{"compound": "strontium zirconium nitride (Sr4ZrN4)", "space_group": "P-1, no. 2", "system": "neutral vacancy on the N sublattice", "method": "r²SCAN", "remark": "unsure", "vacancy-induced change in total magnetic moment [μ_B]": 0.00}
{"compound": "yttrium tantalum nitride (YTa2N4)", "space_group": "Cmcm, no. 63", "system": "neutral vacancy on the N sublattice", "method": "r²SCAN", "vacancy-induced change in total magnetic moment [μ_B]": 0.00}
{"compound": "lithium copper sulfide (LiCu3S3)", "space_group": "R3m, no. 160", "system": "neutral vacancy on the Cu sublattice", "method": "r²SCAN", "vacancy-induced change in total magnetic moment [μ_B]": 0.00}
{"compound": "GeIn2Se4", "space_group": "I222, no. 23", "system": "neutral vacancy on the Se sublattice", "method": "r2SCAN+rVV10", "vacancy-induced change in total magnetic moment [μ_B]": 0.00}
{"compound": "Cu2MgGeSe4", "space_group": "Pmn21", "system": "neutral Se vacancy", "method": "r²SCAN", "vacancy-induced change in total magnetic moment [μ_B]": 0.00}
{"compound": "B2CaO6Ti", "space_group": "R-3, no. 148", "system": "neutral vacancy on the O sublattice", "method": "r²SCAN", "vacancy-induced change in total magnetic moment [μ_B]": 0.00}
{"compound": "SrZn(CO3)2", "space_group": "R-3", "system": "neutral O vacancy", "method": "r²SCAN", "vacancy-induced change in total magnetic moment [μ_B]": 0.00}
{"compound": "Al2O12Si4", "space_group": "P-1, no. 2", "system": "neutral vacancy on the Al sublattice", "method": "r2SCAN+rVV10", "vacancy-induced change in total magnetic moment [μ_B]": 3}
{"compound": "barium gold antimonide (Ba8AuSb5)", "space_group": "I-4, no. 82", "system": "neutral vacancy on the Ba sublattice", "method": "r2SCAN+rVV10", "vacancy-induced change in total magnetic moment [μ_B]": 0.00}
{"compound": "Ti3NbIn2N2", "space_group": "P3m1", "system": "neutral In vacancy", "method": "r²SCAN", "vacancy-induced change in total magnetic moment [μ_B]": 0.00}
{"compound": "Ba-Au-Ga compound Ba3Au4Ga4", "space_group": "Immm, no. 71", "system": "neutral vacancy on the Ga sublattice", "method": "r²SCAN", "vacancy-induced change in total magnetic moment [μ_B]": 0.00}
{"compound": "rubidium copper tantalum sulfide (Rb2CuTaS4)", "space_group": "Fddd, no. 70", "system": "neutral vacancy on the S sublattice", "method": "r²SCAN", "vacancy-induced change in total magnetic moment [μ_B]": 0.00}
{"compound": "scheelite-type NaO4Re", "system": "neutral vacancy on the O sublattice", "method": "r2SCAN+rVV10", "vacancy-induced change in total magnetic moment [μ_B]": 0.00}
{"compound": "Ca2GeLaN", "space_group": "P4/mmm, no. 123", "system": "neutral vacancy on the N sublattice", "method": "r²SCAN", "vacancy-induced change in total magnetic moment [μ_B]": 0.00}
{"compound": "magnesium aluminum nitride (Mg3Al2N4)", "space_group": "C2/c, no. 15", "system": "neutral vacancy on the N sublattice", "method": "r²SCAN", "vacancy-induced change in total magnetic moment [μ_B]": 1}
{"compound": "aluminum titanium nitride (Al3TiN4)", "space_group": "Pm-3m, no. 221", "system": "neutral vacancy on the N sublattice", "method": "r²SCAN", "vacancy-induced change in total magnetic moment [μ_B]": 0.00}